First-principles data

formula & symmetry & theory & Debye characteristic temperature from elastic data [K] \\
\hline
tetragonal ordered In₀.₈Ga₀.₂As & I-4, no. 82 & r²SCAN & 264.7 \\